cubic Ir2 Yb1 (Fd-3m, cubic) | r2SCAN | bare Drude plasma energy 2.83 eV | smallest principal value of unscreened ħω_p 2.62 eV | lowest volume plasmon energy E_p 7.71 eV | plasmonic figure of merit −ε′/ε″ at 633 nm 0.34 | opaque-surface solar absorptance α_sol 32 % | T_vis of a 10 nm film 12 %